Calculated properties

Q: What does HSE12s give for NiCuAl2 in Fm-3m?
A: The lowest zone-center optical phonon frequency (negative if imaginary) is 138.7 cm^-1.

Q: What does GGA-PBEsol give for CdSnPAs in I212121?
A: The lowest zone-center optical phonon frequency (negative if imaginary) is 47.16 cm^-1.

Task: estimate the PET-OMAD-S (machine-learned potential) result for As3BaW in C2/m, #12 (at 3 GPa).
Answer: lowest zone-center optical phonon frequency (negative if imaginary) 56.36 cm^-1

Task: estimate the HSE06 hybrid DFT result for BaMgCu in P4/nmm (on the lattice of BaMgAu).
Answer: lowest zone-center optical phonon frequency (negative if imaginary) 41.09 cm^-1